When the Al(Ga)–Fe(Ga) pair in β-gallium sesquioxide (space group No. 12) (charge +1, spin 2, on the Ga site with 6 O at a mean 2.00 Å and the Ga site with 6 O at a mean 2.00 Å, about C1 symmetry, nucleus: Ga with 4 O at 1.82 to 1.90 Å, 3.29 Å from the atom with the most spin) is calculated with DD-PBE0 on HSE06 geometries (remark: the ground state is unsure), the quadrupole coupling eQVzz/h of ⁶⁹Ga is 21.1 MHz and the net spin on the atom (in its Voronoi cell) is 0.005 electrons.

When B on Ga's site next to interstitial Be in wurtzite GaN (space group P63mc) (charge +1, spin 1/2, about Cs symmetry, nucleus: Ga with 4 N at 1.93 to 2.08 Å, 2.5 Å from the atom with the most spin, mean of 2 alike) is calculated with PBEsol on HSE06 geometries (remark: this charge is never the stable one), the quadrupole coupling eQVzz/h of ⁶⁹Ga is 30.2 MHz and the net spin on the atom (in its Voronoi cell) is 0.036 electrons.